DFT results

gaseous SbCl2(NMe2)⁺, doublet, cation of: dichloro(dimethylamido)antimony
functional: ωB97X-D3(BJ)
zero-point energy: 2.269 eV

transition state of the gas-phase ligand exchange Si(CH3)3(N(CH3)2) + Al(CH3)3 → Si(CH3)4 + Al(N(CH3)2)(CH3)2, singlet reaction channel
functional: ωB97X-D3(BJ)
magnitude of the imaginary frequency: 200 cm-1
Si-Al distance (additional bond between the two reactants): 2.78 Å
Si-Al Mayer bond order (additional bond between the two reactants): 0.15
total Hirshfeld charge on the first reactant's atoms: 0.02 e

bare Mo(110) vs. AlN(0001) with every outermost Al atom capped, NH2:NH3 = 3:1, initial uptake of MoCl5 after the inhibitor pyridine (100 Pa; a layer with a one-molecule gap in each cell wherever it stays), precursor gas at 10 Pa
functional: transition-state theory on optB88-vdW//r2SCAN+rVV10 (no better than guessing on published processes)
remark: r2SCAN+rVV10 missed its lab check on sticking probabilities; first steps on ideal surfaces, not a film's selectivity; this approach missed its lab check on selectivity; uptake on AlN may be too low; uptake on Mo(110) may be too high
log10 of the uptake rate on Mo(110) over that on AlN (250 °C): 2.9
log10 of the uptake rate on Mo(110) over that on AlN (400 °C): 3.3

wurtzite Al0.67Sc0.33N containing 16.7 at.% lanthanum relative to total cations, (0001) layer biaxially strained by +3%, one Al24Sc16La8N48 quasirandom cell, no configurational averaging
functional: DFT (LDA)
remark: the same calculation in r2SCAN+rVV10 missed its lab check
electromechanical coupling kt²: 25.5 %

neutral hydrolysis of the Si-N bond in the silicon oxynitride cluster model Si(OSiH3)(NH2)2-NHSiH3 in water, in neat water with 3 additional explicit waters, associative route
functional: LC-ωPBE-D3(BJ)/SMD//B3LYP-D4
remark: this method missed its lab check; the change with temperature is unreliable; ωB97M-V's Si-N barriers are far below those from measured etch rates
log10 of the Eyring rate per bond in s⁻¹ (80 °C, in pure water): -0.3
log10 of the Eyring rate per bond in s⁻¹ (160 °C, in pure water): 0.5

(110)-oriented W surface carrying 50% of a monolayer of O in threefold hollows with 2×1 ordering, reaction HfCl4 → HfCl3* + Cl* (dissociative adsorption), 1.13 nm² slab cell
functional: rev-vdW-DF2//r2SCAN+rVV10
remark: r2SCAN+rVV10 missed its lab check on barriers
activation barrier (from the adsorbed state): 0.03 eV
transition-state energy (relative to the separated reactants): -1.73 eV
reverse barrier: 0.15 eV
overall barrier (largest rise from any state to a later one): 0.03 eV

an adlayer of CH2CHCH2 on Si-terminated MnP-type RhSi(011) (axes b < a < c), 1.58 nm² cell
functional: r2SCAN+rVV10//rev-vdW-DF2
remark: not checked against measurements
mean formation energy per adsorbate (6.3 per nm², against CH4(g) and H2(g)): 3.02 eV
mean formation energy per adsorbate (7.6 per nm², against CH4(g) and H2(g)): 3.38 eV

Al–Sc co-doped polar o-phase HfO2 (Pca2_1) with Al on 6.25% and Sc on 6.25% of cation sites, compensated by vacancies on 3.12% of O sites, zero stress, single Hf28Al2Sc2O62 SQS, single domain, axis 1 ∥ long axis, axis 3 ∥ P (fluorite reference)
functional: DFT-PBEsol
remark: not checked against measurements
elastic constant C11: 292 GPa
elastic constant C22: 364 GPa
elastic constant C33: 379 GPa
elastic constant C23: 132 GPa
elastic constant C13: 80 GPa
elastic constant C12: 118 GPa

bare molybdenum(110), MoCl5 adsorbed on a full inhibitor layer of 2,2,6,6-tetramethyl-3,5-heptanedione (enol) (bound by Hthd → C11H19O2* + ½ H2; 1.3 per nm²), 1.54 nm² slab cell, gas phase at 10 Pa
functional: transition-state theory on rev-vdW-DF2//r2SCAN+rVV10
remark: not checked against measurements; its electronic state is in doubt; with estimated vibrations
log10 of the equilibrium fractional coverage by the intact molecule, ignoring reactions (400 °C): 0.0

AuNa2 in I4/mcm, crystal structure from r2SCAN
functional: r2SCAN + spin-orbit coupling
product ρλ of resistivity and mean free path (constant mean free path, along a): 25.9 ×10⁻¹⁶ Ω m²
product ρλ of resistivity and mean free path (constant mean free path, along c): 8.99 ×10⁻¹⁶ Ω m²
product ρλ of resistivity and mean free path (constant mean free path, from the conductivity's mean over directions): 15.9 ×10⁻¹⁶ Ω m²

N solute atom at a CSL interface of Rh(111) and Ti(0001), minimum-energy interstitial site, Γ = 1/(1.00 nm²), surface cells 16:13, twist θ = 13.9°, strain ε(Ti) = 1.6% and 1.6%
functional: DFT (r2SCAN)
remark: not checked against measurements; an idealized interface, with no sites tried inside the Ti; a lower, rearranged form isn't counted
segregation energy from an interstitial site in bulk Rh (negative if bound): -3.76 eV

trigonal Te, Cl at an interstitial site (Cl_i)
functional: DD-RSH-CAM
remark: a lower state may be missing; a charge may not be stable; a further charge may be stable; this method missed its lab check
highest stable charge: 1 e
lowest stable charge: -1 e

HCOOH* → COOH* + H* on EtCp-precovered Ru(0001) (1.3 EtCp/nm²), simulation cell of 1.59 nm² in the surface plane
functional: rev-vdW-DF2
remark: this method missed its lab check on clean surfaces' barriers
activation barrier from the adsorbed reactant: 0.15 eV
reverse activation barrier from the separately adsorbed products: 1.06 eV

gas-phase silylation reaction Ni(CH2CHCH2)2 + Si2H6 → Ni(CH2CHCH2)(SiH3) + SiH3CH2CHCH2
functional: ωB97M-V//ωB97X-D3(BJ)
remark: not checked against measurements; the saddle lies below the separated products
activation enthalpy at 298 K (from separated reactants, singlet path): 8.6 kJ/mol

amorphous Ta2O5 with 4.7×10¹⁴ OH/cm², reaction Ru(tmm)(CO)3 → Ru(tmm)(CO)2* + CO (Ru(tmm)(CO)3 = tricarbonyl(trimethylenemethane)ruthenium) at a full inhibitor layer of (dimethylamino)trimethylsilane (bound by SiMe3(NMe2) + H* → SiC3H9* + C2H7N; 3.9 per nm²), less one molecule per cell,, 1.27 nm² slab cell, gas phase at 10 Pa
functional: transition-state theory on optB88-vdW//r2SCAN+rVV10
remark: not checked against measurements; one patch of a glass that a learned potential made; the slab has a lower form; with estimated vibrations
log10 of the net rate per site in s⁻¹, ignoring competing reactions (150 °C): -17.5
log10 of the net rate per site in s⁻¹, ignoring competing reactions (250 °C): -14.4
log10 of the net rate per site in s⁻¹, ignoring competing reactions (350 °C): -12.2

gaseous ZrI4, name: zirconium tetraiodide
functional: CCSD(T)//ωB97X-D3(BJ)
remark: not checked against measurements; probably a little low, as the bonds to iodine come out too short
vertical electron affinity: 1.57 eV
anion vertical detachment energy: 2.05 eV